## second saddle point on the pathway for aqueous-phase Si–N cleavage by H3PO4 in a Si(OH)3–NHSiH3 cluster representing silicon nitride, 4 further explicit waters, etchant at 1 mol/L, associative path; at this point: Si-N breaks
ωB97M-V/SMD//B3LYP-D4 results
Wiberg bond index (WBI) for the Si-N bond to the departing group: 0.19
partial charge on the central Si from IAO population analysis: 1.90 e
leaving-nitrogen IAO charge: -0.99 e

## bare (10-10) surface of GaN, band of the symmetric N-C stretch of CH3 bonded to N (4 modes per cell) at the reacting site after the step Hf(NMe2)4 → Hf(NMe2)3* + NMe2*, simulation cell of 1.0 nm²
rev-vdW-DF2 results
remark: not checked against measurements; the product may have lower forms
per-cell infrared absorption intensity for light polarized normal to the surface: 50 km/mol

## zinc-blende AsGa (F-43m), Cr_{Ga}, charge -1, spin 2, about Cs symmetry, nucleus: Cr with 4 As at 2.48 to 2.51 Å, part of the defect and with the most spin
HSE results
Voronoi atomic spin population ρ: 3.912 electrons
local s-channel spin population (PAW-sphere projection): 0.047 electrons
PAW-sphere p spin population of the atom: 0.048 electrons
d-orbital spin population in the atom's PAW sphere: 3.521 electrons

## gaseous Ni(thd)2(phen), from the crystal with space group P-1, 2 formula units per primitive cell, an ordered model of a disordered crystal
r2SCAN on an unrelaxed geometry taken from a crystal results
energy gap E(S = 0) − E(S = 1): 169 kJ mol⁻¹

## 3C polytype of SiC (F-43m) in which zinc substitutes for 1.56% of the carbon atoms (7.6×10²⁰ dopants per cm³), periodically repeated neutral dopants, lattice constants fixed at the undoped r2SCAN values, no SOC
TASK on r2SCAN geometries results
remark: not checked against measurements
doping-induced energy shift of the lowest VBM sublevel, majority spin: -0.114 eV
spectral weight carried by the lowest level split from the top of the valence band, for majority spin: 86 %
shift of the second-lowest majority-spin VBM-derived level upon doping: 1.521 eV
VBM spectral weight in the second lowest of its split levels (majority spin): 10 %

## clean Pt(111), O atom (bonded to C; O-C 1.17 Å; one of 3 alike) of intact adsorbed Mo(CO)6, surface coverage 0.94 nm⁻²
RPBE ΔSCF on r2SCAN+rVV10 geometries results
remark: not checked against measurements; at best metastable, as a reacted form is lower
core-level shift (CLS) of O 1s, after addition of the surface's pre-adsorption work function, with respect to O bound to C in the free hexacarbonylmolybdenum(0) molecule: -2.75 eV

## INT2 for Ti–O bond cleavage in Ti(OH)3-OTi(OH)3 (TiO2 cluster model) by aqueous HF2⁻, 1 further explicit water, etchant at 1 mol/L, a path on which the metal first binds the new group; at this point: with the bond whole and a new group other than water on the metal
ωB97M-V/SMD//B3LYP-D4 results
Wiberg bond index (WBI) for the Ti-O bond to the departing group: 0.62
partial charge on the central Ti from IAO population analysis: 1.48 e
leaving-oxygen IAO charge: -0.78 e

## wurtzite AlN (P63mc), Pd on Al's site, net spin 2 μB at charge +1 and 3 μB at charge 0
HSE results
remark: such energies were too low in their lab check
vertical photoluminescence energy for electron capture at charge +1: 3.75 eV
E_opt (vertical), electron photoionization to the conduction band from charge 0: 5.08 eV
photon energy of vertical emission on hole capture at charge 0, if radiative: 0.52 eV
vertical optical ionization energy, hole to the valence band, initial charge state +1: 1.85 eV